Computed values

Task: estimate the DFT-r2SCAN result for Nb2Mo2V3CrC4 (space group I4mm).
Answer: density of electronic states g(E) within roughly 0.4 eV on either side of the Fermi level 0.561 states/eV per atom, Γ-point frequency of the computational cell's topmost phonon branch 702.4 1/cm and ΔE_mix vs. P4mm NbMoCr2C2 and P4mm NbMoV2C2 -14.55 meV per atom

Task: estimate the optB86b-vdW result for Ti2Pt2S3Se5 (space group Pm) (+0.75% uniaxial strain along [001]).
Answer: density of electronic states g(E) within roughly 0.4 eV on either side of the Fermi level 0.310 states/eV per atom

Q: What does DFT-PBEsol give for AgPS (space group Pnma)?
A: The density of electronic states g(E) within roughly 0.4 eV on either side of the Fermi level is 0.072 states/eV per atom.

Task: estimate the DFT-PBEsol result for Ce4Mn4SiGe3 (space group I4mm) (at 5 GPa).
Answer: density of electronic states g(E) within roughly 0.4 eV on either side of the Fermi level 1.900 states/eV per atom

Task: estimate the DFT (LDA) result for Cu2SO (space group Fmmm).
Answer: density of electronic states g(E) within roughly 0.4 eV on either side of the Fermi level 0.448 states/eV per atom

Task: estimate the AM05 result for Mg6NiPtPd4 (space group I4/mmm).
Answer: density of electronic states g(E) within roughly 0.4 eV on either side of the Fermi level 0.316 states/eV per atom

Q: What does DFT-PBEsol give for Y4Ag3AuTe2 (space group Imm2)?
A: The density of electronic states g(E) within roughly 0.4 eV on either side of the Fermi level is 0.880 states/eV per atom, the Γ-point frequency of the computational cell's topmost phonon branch is 223.4 1/cm and the ΔE_mix vs. P-6m2 Y2Ag2Te and P-6m2 Y2Au2Te is -3.289 meV per atom.

Task: estimate the DFT-r2SCAN result for TaV2N3 (space group P63mc).
Answer: density of electronic states g(E) within roughly 0.4 eV on either side of the Fermi level 0.522 states/eV per atom

Q: What does BEEF-vdW give for Zr3Au6Fe2Co (space group C2/m) (on the lattice of Zr3Ir6Fe2Co)?
A: The density of electronic states g(E) within roughly 0.4 eV on either side of the Fermi level is 0.602 states/eV per atom.

Task: estimate the HSE06+D3(BJ) result for HfPt4Se9Te (space group P3m1) (+2.4% biaxial strain in the (0001) plane).
Answer: density of electronic states g(E) within roughly 0.4 eV on either side of the Fermi level 0.170 states/eV per atom, strain energy 14.05 meV per atom and ⟨σ∥⟩ (tension positive) 4.620 GPa

Task: estimate the SCAN+rVV10 result for Mg6Hf2ZrIn3 (space group C2/m) (at 8 GPa).
Answer: density of electronic states g(E) within roughly 0.4 eV on either side of the Fermi level 0.401 states/eV per atom

Task: estimate the DFT-HSE06 result for PbGe2 (space group Cm).
Answer: density of electronic states g(E) within roughly 0.4 eV on either side of the Fermi level 0.073 states/eV per atom